## gas-phase reaction SiH3(NH2) → SiH3 + NH2
PBE0-D3(BJ) results
remark: not checked against measurements
bond dissociation enthalpy (BDE) at 298 K: 411.3 kJ mol⁻¹
ΔS_rxn at 298 K and 1 bar: 147 J/(mol K)